Calculated properties

Within DFT (r2SCAN), D022 tantalum trialuminide is found to have a free-carrier plasma frequency of 1.9 eV, a ⟨v_F²⟩^(1/2) of 0.31 ×10⁶ m/s, an Allen–Dynes logarithmically averaged phonon energy of 29 meV, a root-mean-square phonon energy ħω_2 weighted by electron–phonon coupling of 34 meV, a λ⟨ω²⟩ of 150 meV² and a median phonon energy weighted by α²F(ω)/ω of 36 meV.

Ba₃Pb₂(BO₃)₃Br [#20] was studied in DFT (r2SCAN) (remark: signs depend on the cell's orientation), where its frequency-doubling coefficient d14 equals 1.18 pm/V.

Within DFT (r2SCAN), K2Zr3OF12 [R-3m] is found to have a strongest infrared line wavenumber of 470 cm-1, an infrared intensity IIR of the strongest IR-active phonon of 1280 km/mol, a total intensity of the IR-active modes of 6863 km/mol and a wavenumber of the highest-lying longitudinal polar phonon of 688 cm-1.

Electron carriers in Sr₄SbAsO [#107] was studied in HSE06 with spin–orbit coupling, where its thermopower S with 1e+18 carriers/cm³ at 300 K equals -346 μV K⁻¹, its thermopower S with 1e+19 carriers/cm³ at 300 K equals -164 μV K⁻¹ and its thermopower S with 1e+20 carriers/cm³ at 300 K equals -49 μV K⁻¹.

Holes in Ca2HfZrN4 [P2/m] was studied in r2SCAN with spin–orbit coupling (remark: The undoped crystal's own electrons and holes change the coefficient by 10 μV/K or more up to 10¹⁸ per cm³ at 900 K, and the second set's often at heavier doping and lower temperature too. Those values hang on the gap, and on giving electrons and holes the same relaxation time. r2SCAN usually makes a gap too narrow. HSE06 gives these bands a gap of 1.37 eV), where its max. power factor/τ (T = 300 K) equals 6.1 ×10¹⁰ W/(m K² s), its max. power factor/τ (T = 600 K) equals 20 ×10¹⁰ W/(m K² s) and its max. power factor/τ (T = 900 K) equals 45 ×10¹⁰ W/(m K² s).

CuCrTeO₆ [#102] (absolute temperature 600 K) was studied in DFT (r2SCAN), where its a-axis lattice thermal conductivity of a single 100 nm grain equals 4.5 W m⁻¹ K⁻¹, its grain-interior phonon thermal conductivity parallel to b at 100 nm grain size equals 4.5 W m⁻¹ K⁻¹ and its lattice contribution to the thermal conductivity along c within one grain of size 100 nm equals 4.8 W m⁻¹ K⁻¹.

Within DFT (r2SCAN), Na₃WO₄Cl [#129] is found to have a root mean square atomic displacement (Cl, ∥ c, 298 K) of 0.099 Å and a square root of the mean-square displacement (MSD) of Cl along an axis normal to c at 298 K of 0.131 Å.

2H-molybdenum disulphide was studied in r2SCAN+rVV10 and r2SCAN, where its strongest infrared line wavenumber equals 384 cm-1, its infrared intensity IIR of the strongest IR-active phonon equals 36.7 km/mol, its total intensity of the IR-active modes equals 40.8 km/mol and its wavenumber of the highest-lying longitudinal polar phonon equals 471 cm-1.